Calculated properties

Task: estimate the r²SCAN-D4//ωB97X-D3(BJ) result for the gas-phase dissociation Htfac → CF3C(OH)CHCO + CH3 (parent molecule: trifluoroacetylacetone (enol)) (remark: not checked against measurements).
Answer: bond dissociation energy (BDE) at 0 K 3.61 eV

Q: What does HSE06-D3(BJ)//r²SCAN+rVV10 give for the reaction Al* + 3 F* + 3 HI(g) → Al vacancy + AlI3(g) + 3 HF(g) at a top Al atom (originally bonded to 5 F) on α-AlF3(01-12) at its fivefold site (1.92 nm² cell) (remark: r2SCAN+rVV10 missed its lab check on which materials etch)?
A: The energy change of the overall reaction per etched atom is 5.79 eV.

Q: What does transition-state theory on r²SCAN+rVV10 give for the reaction Si-H + H2O → Si-OH + H2 of one molecule with one Si-H bond in hydrogenated amorphous silicon, with 10% H (modelled as H12Si108) (at one 1.5 Å bond picked for a low transition state, with the attacked Si bonded to H at 1.50, Si at 2.32, Si at 2.37 and Si at 2.38 Å, and the leaving H to 1 Si) (remark: not checked against measurements; a learned potential made the glass; other bonds change too; some cells of the glass have a lower form; no tunnelling or back reaction)?
A: The log₁₀ k_eff (effective rate per bond in s⁻¹, equilibrium with 1 bar gas, 400 °C) is -5.1 and the log₁₀ k_eff (effective rate per bond in s⁻¹, equilibrium with 1 bar gas, 900 °C) is -0.4.

Q: What does HSE06-D3(BJ)//r²SCAN+rVV10 give for the etch step (*Ge)2(*GeF)SiF + HF(g) → (*Ge)2SiF2 + *GeHF (HF breaking the Si-Ge dimer bond) on Si0.5Ge0.5(100)-(2×1), with one F on each dimer atom (initial bond lengths at one Si site: Si–F 1.59 Å, Si–Ge 2.38, 2.39, 2.46 Å, cell area 1.22 nm²) (remark: not checked against measurements; one random arrangement of the alloy)?
A: The adsorption energy before reaction (negative if bound) is -0.33 eV and the reaction energy from the separated reactants to the product is -1.46 eV.

Task: estimate the LAK on r²SCAN geometries result for an O atom (neighbours Zn at 1.89 Å (which has 3 O), Zn at 1.91 Å (4 O), Zn at 2.06 Å (4 O), Zn at 2.21 Å (5 O); 5.06 Å from the defect) at an O vacancy (charge +1; the missing O was bonded to 3 In and 1 Zn; nearest metals In at 2.3 Å, In at 2.4 Å, Zn at 2.5 Å, In at 2.8 Å and Ga at 3.0 Å) in amorphous indium gallium zinc oxide with an atomic ratio of In:Ga:Zn = 2:1:3 (remark: not checked against measurements; a learned potential made the glass; this form is never the stable one in HSE06).
Answer: A_iso(¹⁷O) -25.6 MHz, ¹⁷O hyperfine principal value (smallest in magnitude) -14.2 MHz, principal ¹⁷O hyperfine coupling constant of intermediate magnitude -14.5 MHz and largest-magnitude principal value of the ¹⁷O hyperfine tensor -48.1 MHz

Q: What does rev-vdW-DF2//r²SCAN+rVV10 give for the reaction HF(g) → HF(surface, split or whole) on initially bare monoclinic ZrO2(-111), after adsorbing 5.3 HF per nm² (1.33 nm² cell) (remark: not checked against measurements; a rebuilt layer, which a real surface needn't reach)?
A: The average reaction energy from zero to this coverage is -1.67 eV and the interval-averaged reaction energy (coverage from 3.0/nm² to the current coverage) is -1.54 eV.

Q: What does r²SCAN+rVV10 give for the band of the bend of CH bonded to two C and Hf (mixed with the C-C stretch of CH bonded to two C and Hf; the 3rd highest in wavenumber of 6 such; 2 modes per cell) at the reacting site after the step O-H* + O-Hf(C5H5)(NMe2)2* → (O)2Hf(C5H5)(NMe2)* + HNMe2 (earlier: HfCp(NMe2)3 binds at O-H and loses NMe2 as HNMe2) on a-SiO2 surface at a coverage of 4.1 OH/nm² (1.5 nm² supercell) (remark: such values missed their lab check in r2SCAN+rVV10; one small patch, and a learned potential made the glass; the product may have lower forms)?
A: The position of the band's lowest-lying mode in the harmonic approximation is 1081 cm-1 and the maximum harmonic wavenumber among the band's modes is 1088 cm-1.

Q: What does r²SCAN-D4//ωB97X-D3(BJ) give for the gas-phase dissociative ionization e⁻ + MoH2Cl4 → MoH2Cl3 + Cl⁺ + 2 e⁻ (remark: not checked against measurements; the neutral has a lower form)?
A: The thermochemical threshold Eth(0 K) is 15.18 eV.

Task: estimate the r²SCAN+rVV10 result for cluster of 4 Mo atoms on Ag(111) (most stable of the structures adsorbed flat).
Answer: min. d(Mo–Mo), intracluster 2.28 Å, shortest distance to a surface Ag atom 2.79 Å, Σq_Bader over the cluster atoms 0.89 e, ms of the cluster (Hirshfeld, net) 0.2 μB and adhesion energy of the cluster to the support, without cluster relaxation energy (positive = attractive) 6.42 eV

Task: estimate the DFT-r2SCAN result for a substitutional yttrium dopant in Si-I (spin-polarized, total moment 1 μB at charge state 0 and 0 μB at charge state -1) (remark: this method missed its lab check).
Answer: (0/-1) thermodynamic transition level above the valence band edge 0.34 eV and (0/-1) thermodynamic transition level below the conduction band edge 0.43 eV

Task: estimate the rev-vdW-DF2 result for a single H adatom on bare GaN(10-10) (remark: not checked against measurements).
Answer: adatom adsorption energy, E_ads = E(slab+atom) − E(slab) − E(atom) -3.016 eV

Q: What does scalar-relativistic Hartree-Fock give for an isolated pair of neutral Zn and Mo atoms (lowest electronic state found, relative to the separate atoms) (remark: not checked against measurements)?
A: The pair interaction energy at an interatomic distance of 0.3 Å is 8055.4 eV, the pair interaction energy at an interatomic distance of 0.35 Å is 5428.1 eV, the pair interaction energy at an interatomic distance of 0.4 Å is 3759.0 eV, the pair interaction energy at an interatomic distance of 0.45 Å is 2683.3 eV, the pair interaction energy at an interatomic distance of 0.5 Å is 1977.6 eV and the pair interaction energy at an interatomic distance of 0.6 Å is 1060.0 eV.

Q: What does HSE06 on r²SCAN geometries give for interstitially incorporated Fe in amorphous SiO2 (EF = E_CBM − Eg/2) (remark: not checked against measurements; a learned potential made the glass)?
A: The stable charge state q is 1 e.

Task: estimate the DFT-r2SCAN result for an In atom (neighbours O at 2.13, 2.24, 2.24, 2.24 and 2.36 Å; H at 1.78 Å; nearest metal In at 3.16 Å; 1.78 Å from the defect) at an O vacancy holding two H (charge 0; as two H on metals; the missing O was bonded to 4 In; nearest metals In at 1.8 Å, In at 2.4 Å, In at 2.5 Å, In at 3.1 Å and In at 3.7 Å) in amorphous In2O3 (remark: such values missed their lab check, which had only other elements; a learned potential made the glass).
Answer: ¹¹⁵In C_Q -269 MHz and ηQ 0.49

Task: estimate the r²SCAN-D4/SMD//B3LYP-D4 with no outer waters result for the aqueous conversion of [Mn(HO2)2(H2O)4]⁺ (octahedral, quintet, ligand bound by 2 O, protonated at O ×2) to [Mn(HO2)2(H2O)3]⁺ (square pyramidal, quintet, ligand bound by 2 O, protonated at O ×2) (balanced by liquid water; ligand, in any protonation state: peroxide) (remark: not checked against measurements).
Answer: standard ΔG at 25 °C 14.8 kJ/mol

Q: What does r²SCAN + SOC give for Au2Al (space group Pnma) (relaxed using the r2SCAN functional, b the shortest axis and c the longest)?
A: The (ρ₀λ)_a, constant mean free path is 14.9 ×10⁻¹⁶ Ω m², the b-axis ρ₀λ figure of merit in the constant-mean-free-path approximation is 12.1 ×10⁻¹⁶ Ω m², the resistivity–mean free path product for transport along c, constant-λ approximation is 23.0 ×10⁻¹⁶ Ω m² and the ρ·λ (constant-MFP model, with ρ taken as 3/Tr σ) is 15.5 ×10⁻¹⁶ Ω m².